CuAl5, (001) slab, ~13 Å thick ({111} of the parent cubic lattice), outermost Al replaced by Ga / DFT (LDA) / ⟨dNN⟩: 2.634 Å / vertical height h between the lowest and highest atoms: 11.79 Å / distance from a substituent to the closest unsubstituted atom of the slab: 2.802 Å
(0 0 1) CoNiAl2 surface in P21, d_slab = 13.7 Å / DFT-PBEsol / ⟨dNN⟩: 2.368 Å / geometric slab thickness excluding atomic radii: 12.91 Å / minimum interatomic distance: 2.314 Å
PdNiGe2 in P21/m, (010) surface, 3.6 Å film / DFT-PBE / ⟨dNN⟩: 2.370 Å / geometric slab thickness excluding atomic radii: 2.989 Å / minimum interatomic distance: 2.313 Å
(1 0 0) Ni2InSb surface in Pmn21, d_slab = 5.8 Å / DFT-PBEsol / ⟨dNN⟩: 2.528 Å / geometric slab thickness excluding atomic radii: 4.264 Å / minimum interatomic distance: 2.479 Å
(10-10) ordered Sc0.5In0.5N surface in R-3m, d_slab = 5.6 Å / DFT-PBEsol / ⟨dNN⟩: 2.082 Å / geometric slab thickness excluding atomic radii: 4.393 Å / minimum interatomic distance: 1.991 Å
(0 0 1) Ir3Pt surface in Pmmn, d_slab = 10.9 Å / DFT-PBEsol / ⟨dNN⟩: 2.628 Å / geometric slab thickness excluding atomic radii: 9.241 Å / minimum interatomic distance: 2.616 Å
CoPt2Ni3, (100) slab, approximately 13 Å thick, indexed in the ordered unit cell, with Ru on the outermost Pt sites / DFT-PBE / ⟨dNN⟩: 2.513 Å / vertical height h between the lowest and highest atoms: 10.47 Å / distance from a substituent to the closest unsubstituted atom of the slab: 2.497 Å
NaI (sodium iodide), (110) slab, thickness ~11 Å, Li replacing the outermost Na atoms / DFT-PBEsol / ⟨dNN⟩: 2.990 Å / vertical height h between the lowest and highest atoms: 8.892 Å / distance from a substituent to the closest unsubstituted atom of the slab: 2.807 Å
Hf3SnS4Se4, sheet / DFT-PBEsol / ⟨dNN⟩: 2.584 Å / vertical height h between the lowest and highest atoms: 3.252 Å / a: 7.331 Å / lattice constant b: 12.80 Å / average bond length from Hf to its 6 closest atoms: 2.597 Å / average bond length from Sn to its 6 closest atoms: 2.662 Å
(11-20) NaCu4Sb2 surface in R-3m, d_slab = 4.3 Å / DFT-PBE / ⟨dNN⟩: 2.612 Å / geometric slab thickness excluding atomic radii: 2.170 Å / minimum interatomic distance: 2.457 Å
2H-tin disulfide in P-3m1, free-standing 2D crystal, 3-layer stack / PBE+D3(BJ) / ⟨dNN⟩: 2.584 Å / vertical height h between the lowest and highest atoms: 14.62 Å / average layer-to-layer distance: 5.826 Å
(0 0 1) rock-salt tin carbide surface, d_slab = 7.1 Å / DFT-PBEsol / ⟨dNN⟩: 2.337 Å / geometric slab thickness excluding atomic radii: 4.712 Å / minimum interatomic distance: 2.318 Å